Calculated properties

crystal; space group; system; theory; computed Eg [eV]; observed
ordered MgS0.5Se0.5 (010) surface; Pmmn, orthorhombic; 16.0-Å-thick slab; DFT (PBEsol); 1.94; -
TaNbWRu; F-43m; (110) surface, 6.7 Å film; HSE06 hybrid DFT; 0.00; -
MgSe (magnesium selenide); Cm, monoclinic; -; DSH; 4.43; MgSe (zincblende, F-43m): band gap = 4.0 eV
Te (tellurium); P2_12_12_1, orthorhombic; (010) face, 17.0-Å-thick slab; HISS+SOC; 0.65; bulk Te (P3121): band gap = 0.33 eV (0 K)
PtCu5; P4/mmm, tetragonal; -; DFT (PBEsol); 0.00; -
FeCoPt; I4mm, tetragonal; -; HSE06 hybrid DFT; 0.00; -
LaGa3Al4O12; Cm, monoclinic; -; HSE06 hybrid DFT; 4.43; -
MoCo3Al2 (101) surface; P4/mmm, tetragonal; 5.2-Å-thick slab; HSE06 hybrid DFT; 0.00; -
CsLi3Ta3NbS12; R-3; -; HSE06 hybrid DFT; 0.54; -
ordered Zn0.5Hg0.5S; Pmc2_1, orthorhombic; -; HSE12s; 1.73; -
NbCo6Al5 (010) surface; Cmmm, orthorhombic; 12.2-Å-thick slab; HSE06 hybrid DFT; 0.00; -
FrLi2As (010) surface; Pmmn, orthorhombic; 14.1-Å-thick slab; HISS; 1.27; -